First-principles data

Formula & System & Functional & Remark & Result \\
\hline
Cu(111) (clean surface) & reaction nPrCOOH → C4H7O2* + H* (by C-H scission; nPrCOOH = butanoic acid), 0.88 nm² cell, gas at 10 Pa & transition-state theory on rev-vdW-DF2//r²SCAN+rVV10 & this method missed its lab check on sticking probabilities; assumes that the H is carried off; with estimated vibrations & log10 of the net turnover frequency in s⁻¹ at 150 °C, neglecting competing reactions -8.1; log10 of the net turnover frequency in s⁻¹ at 250 °C, neglecting competing reactions -6.5; log10 of the net turnover frequency in s⁻¹ at 350 °C, neglecting competing reactions -5.4; log10 of the net turnover frequency in s⁻¹ at 450 °C, neglecting competing reactions -4.6 \\
a-In–Ga–Zn–O with cation ratio In:Ga:Zn = 5:1:3 & O atom (neighbours In at 2.10 Å (which has 5 O), In at 2.11 Å (6 O), In at 2.15 Å (6 O)), defect-free, quenched sample 1, 1 eV broadening, energy scale calibrated to ZnO's measured peak & r²SCAN with half a core hole & such values missed their lab check; a learned potential made the glass & O K-edge XANES peak energy (peak 5 of 5) 547.3 eV \\
InGaZnO4 in the amorphous state & In atom (bonded to 6 O; 2.78 Å from the defect) at interstitial H (charge -1; as H on metal; nearest metals Zn at 1.7 Å, Zn at 1.7 Å, Ga at 2.2 Å, In at 2.8 Å and In at 3.0 Å) & r2SCAN & not checked against measurements; a learned potential made the glass; usually not the lowest form at this charge; without the cell's charged background, about 0.2 eV higher per unit of positive charge; with the core hole its sign may differ & initial-state In 1s core-level binding energy shift relative to the In average in the defect-free film -0.26 eV; In 1s binding energy shift in the initial-state approximation, relative to the same atom without the defect 0.02 eV \\
Ti-alloyed polar Pca2₁ ZrO2 with Ti on 25% of cation sites & stress-free, one quasi-random Zr24Ti8O64 cell & r²SCAN+rVV10 & - & density ρ 5.607 g/cm³; effective infrared-active mode frequency 262 1/cm \\